Simulation summary

At the PBEsol level, a neutral vacant In site (Va_{In}) in ordered Al0.75In0.25 (I4/mmm) (36-atom supercell) shows a density of states within about 0.4 eV of the Fermi level of 0.461 states/eV per atom.
According to r2SCAN, Hf5Zr2N7 (Immm) has a density of states within about 0.4 eV of the Fermi level of 0.298 states/eV per atom.
At the LDA level, theta-Al2Cu (I4/mcm) shows a density of states within about 0.4 eV of the Fermi level of 0.347 states/eV per atom.
According to PBEsol, a neutral vacant Si site (Va_{Si}) (next to 2 Co, 2 Ni and 6 Si) in CoNi3Si8 (Cmmm) (24-atom supercell) has a density of states within about 0.4 eV of the Fermi level of 0.265 states/eV per atom.
At the PBE+D3(BJ) level, Cl incorporated on the S sublattice (Cl_{S}) in HfSTe (P3m1) (1 out of 9) shows a density of states within about 0.4 eV of the Fermi level of 0.265 states/eV per atom.
At the WC level, W incorporated on the Zr sublattice (W_{Zr}) (site 2 of 2) in ordered Hf0.25Zr0.5Ti0.25N (P2/m) (25% W-doped, biaxial ε∥ = +1.2% in (001) (parent hex. {0001})) shows a density of states within about 0.4 eV of the Fermi level of 0.391 states/eV per atom.
According to r2SCAN, neutral antisite Sb on the Cu sublattice (Sb_{Cu}) (site 1 of 2) in permingeatite (Cu3SbSe4) (32-atom supercell) has a density of states within about 0.4 eV of the Fermi level of 0.369 states/eV per atom.
At the PBE level, Heusler NbRu2Al shows a density of states within about 0.4 eV of the Fermi level of 0.113 states/eV per atom.
At the r2SCAN level, Ti2WMoSi4 (Pmm2) shows a density of states within about 0.4 eV of the Fermi level of 0.400 states/eV per atom.
At the PBEsol level, O incorporated on the C sublattice (O_{C}) (next to 2 Nb and 4 Ta) in ordered Ta0.5Nb0.5C (Pmm2) (1 out of 16) shows a density of states within about 0.4 eV of the Fermi level of 0.696 states/eV per atom.
According to GFN1-xTB (tight binding), ordered Sn0.1Ge0.7Si0.2 (Cm) has a density of states within about 0.4 eV of the Fermi level of 0.077 states/eV per atom.
According to PBE, Co substituting for Ir in RuIr (R-3m) (1 in 16) has a density of states within about 0.4 eV of the Fermi level of 1.017 states/eV per atom.
According to r2SCAN, TaSi3Ge4 (P-43m) (remark: doubtful) has a density of states within about 0.4 eV of the Fermi level of 0.364 states/eV per atom.
At the PBEsol level, Al substituting for Sn in SnGe (F-43m) (1 in 16) (remark: doubtful) shows a density of states within about 0.4 eV of the Fermi level of 0.120 states/eV per atom.
At the PBE level, D03 Ta3W shows a density of states within about 0.4 eV of the Fermi level of 1.041 states/eV per atom, a shear modulus (Hill average) of 75.60 GPa, a Young's modulus (Hill average) of 203.7 GPa, an energy of mixing from Ta and W in the Im-3m structure of -41.81 meV/atom, a Poisson's ratio (Hill average) of 0.347 and a longitudinal speed of sound in a polycrystal of 4.343 km/s.
According to PBEsol, Pb incorporated on the Sb sublattice (Pb_{Sb}) (next to 3 Co and 1 Ni) in Mn2CoNiSb2 (R3m) (1 out of 8) has a density of states within about 0.4 eV of the Fermi level of 0.465 states/eV per atom, a spin polarisation near the Fermi level of 69.43 %, a net spin moment of the cell of 27.01 μB and a largest spin moment on one atom of 3.397 μB.
According to optB86b-vdW, ZrMoSe4 (P-6m2) has a density of states within about 0.4 eV of the Fermi level of 0.250 states/eV per atom.
At the PBE level, a neutral vacant Pd site (Va_{Pd}) in PdS2 (Pbca) (24-atom supercell) (remark: doubtful: the average over energy may be far from the value at the Fermi level itself, and can even change the other way) shows a density of states within about 0.4 eV of the Fermi level of 0.276 states/eV per atom.
At the PBE level, FeCoB2 (Pmn2_1) shows a density of states within about 0.4 eV of the Fermi level of 0.669 states/eV per atom, a spin polarisation near the Fermi level of -48.09 % and a largest spin moment on one atom of 1.210 μB.
According to r²SCAN+rVV10, ordered TiSe1.5Te0.5 (P3m1) has a density of states within about 0.4 eV of the Fermi level of 0.462 states/eV per atom.
At the SCAN level, a neutral vacant C site (Va_{C}) in hexagonal WC (P-6m2) (36-atom supercell) (remark: doubtful) shows a density of states within about 0.4 eV of the Fermi level of 0.183 states/eV per atom.
At the LAK level, Zr substituting for Ba in BaN2 (C2/c) (12.5% Zr) shows a density of states within about 0.4 eV of the Fermi level of 0.524 states/eV per atom.
According to TPSS, MgPd5P (P4/mmm) (remark: doubtful) has a density of states within about 0.4 eV of the Fermi level of 0.327 states/eV per atom.
According to rev-vdW-DF2, a neutral Al vacancy (next to 6 Al and 6 Co) in Co2Al5 (P63/mmc) (28-atom cell) has a density of states within about 0.4 eV of the Fermi level of 0.430 states/eV per atom.
At the r2SCAN level, ZrTiMoN3 (Pm) shows a density of states within about 0.4 eV of the Fermi level of 0.316 states/eV per atom.
According to PBE, Li incorporated on the Ni sublattice (Li_{Ni}) (site 2 of 3) in Ni3CuAl4 (P4/mmm) (1 out of 12) has a density of states within about 0.4 eV of the Fermi level of 0.311 states/eV per atom.
According to PBE, TiNbAlC (P-6m2) has a density of states within about 0.4 eV of the Fermi level of 0.341 states/eV per atom.
At the PBEsol level, C incorporated on the B sublattice (C_{B}) (site 1 of 4) in Fe3NiB4 (Pm) (6.25% C doping) shows a density of states within about 0.4 eV of the Fermi level of 0.656 states/eV per atom, a spin polarisation near the Fermi level of -46.46 %, a net spin moment of the cell of 8.551 μB and a largest spin moment on one atom of 0.909 μB.
At the r2SCAN level, Cd substituting for Sb in Ba2SrPt3Sb3 (R32) (1 in 12) shows a density of states within about 0.4 eV of the Fermi level of 0.500 states/eV per atom.
According to PBE+D3(BJ), a neutral N vacancy in rock-salt InN (Fm-3m) (32-atom cell) (remark: doubtful) has a density of states within about 0.4 eV of the Fermi level of 0.085 states/eV per atom.
According to SCAN, a neutral vacant Si site (Va_{Si}) in CoSi2 (I4/mmm) (24-atom supercell at -1.2% (001) epitaxial strain) has a density of states within about 0.4 eV of the Fermi level of 0.416 states/eV per atom.
At the r²SCAN+D3(BJ)-ATM level, a neutral vacant Se site (Va_{Se}) in 1T-TiSe2 (27-atom supercell) shows a density of states within about 0.4 eV of the Fermi level of 0.364 states/eV per atom.